formula  symmetry  theory  result
TlErMgBr$_{6}$  P$\bar{3}$1c  r²SCAN+rVV10  nearest neighbours (Mg–Br) 2.68 Å; nearest neighbours (Er–Br) 2.76 Å; nearest neighbours (Tl–Br) 3.26 Å
SrCdAs$_{2}$O$_{7}$  P$\bar{1}$  r²SCAN  nearest neighbours (As–O) 1.66 Å; nearest neighbours (Cd–O) 2.25 Å; nearest neighbours (Sr–O) 2.52 Å
KZnAlF6  Pnma  r²SCAN  nearest neighbours (Al–F) 1.79 Å; nearest neighbours (Zn–F) 1.93 Å; nearest neighbours (K–F) 2.72 Å
Sr$_{2}$AgSn  Fm$\bar{3}$m  r²SCAN  nearest neighbours (Sr–Ag) 3.44 Å; nearest neighbours (Sr–Sn) 3.44 Å
Nb$_{3}$WMo  C2/m  r²SCAN  nearest neighbours (Nb–Mo) 2.76 Å; nearest neighbours (W–Mo) 2.76 Å; nearest neighbours (Nb–W) 2.78 Å
NaNi$_{2}$IO$_{6}$  R3  r²SCAN+U  nearest neighbours (I–O) 1.89 Å; nearest neighbours (Ni–O) 2.01 Å; nearest neighbours (Na–O) 2.20 Å
Hf$_{5}$Mn$_{4}$Ni  P4/mmm  r²SCAN  nearest neighbours (Hf–Mn) 2.69 Å; nearest neighbours (Hf–Ni) 2.75 Å
CsNaZrSe$_{3}$  Cmcm  r²SCAN+rVV10  nearest neighbours (Zr–Se) 2.45 Å; nearest neighbours (Na–Se) 2.79 Å; nearest neighbours (Cs–Se) 3.69 Å
AgAu$_{2}$Zn$_{6}$  C2/m  r²SCAN  nearest neighbours (Ag–Zn) 2.62 Å; nearest neighbours (Au–Zn) 2.62 Å
Y$_{2}$Co$_{2}$B$_{2}$C  C2/m  r²SCAN  nearest neighbours (Co–C) 1.78 Å; nearest neighbours (Co–B) 1.99 Å; nearest neighbours (Y–C) 2.47 Å
PbPaCl$_{6}$  C2/m  r²SCAN+rVV10  nearest neighbours (Pa–Cl) 2.64 Å; nearest neighbours (Pb–Cl) 2.87 Å
C$_{17}$H$_{16}$O$_{2}$  P2$_{1}$  r²SCAN+rVV10  nearest neighbours (H–O) 0.98 Å; nearest neighbours (C–H) 1.08 Å; nearest neighbours (C–O) 1.22 Å; nearest neighbours (C–C) 1.39 Å